{"formula": "α-cristobalite SiO2(101) surface with 4.9 single silanol groups per nm²", "case": "band of the Si-O stretch of OH bonded to Si (mixed with the bend of OH bonded to Si; motion of the slab's own bonds; the higher in wavenumber of 2 such; 6 modes per cell) at the reacting site before the step O-HfCl3* + Me2NNH2 → O-HfCl2(NHNMe2)* + HCl (earlier: HfCl4 binds at O-H and loses Cl as HCl), 1.6 nm² supercell", "xc": "r2SCAN+rVV10", "remark": "not checked against measurements", "infrared intensity I_⊥ (per cell, field perpendicular to the surface plane) [km/mol]": 330}